Simulation summary

Compound & Symmetry & Method & V/N [A^3/atom] \\
\hline
HfMnSi2 & Pbam & DFT (r2SCAN) & 14.4 \\